Simulation summary

| Crystal | Space group | System | Method | Remark | Result |
|---|---|---|---|---|---|
| orthorhombic aluminum phosphide | Pbca | gap: HSE06, wavelength: 589, thickness: 500 | r²SCAN with independent particles and HSE06's gap, where absorption reaches 1 per μm | 0.71 eV above the gap | absorption onset (α = 1 μm⁻¹) 3.44 eV |
| rhombohedral (XeF2)(TeF6) | R-3 | (11-20) facet | r²SCAN+rVV10 | - | surface energy σ 0.05 J/m^2 |